Computed values

TlAg3 (Fm-3m) / DFT (PBEsol) (remark: doubtful: the cell and its end members may not have kept one structure) / energy of mixing from Tl and Ag in the Im-3m structure 64.40 meV/atom
AgTl$_{3}$ (Fm$\bar{3}$m) / PBE+D3(BJ) (remark: doubtful: the cell and its end members may not have kept one structure) / energy of mixing from Tl and Ag in the Im-3m structure 128.8 meV/atom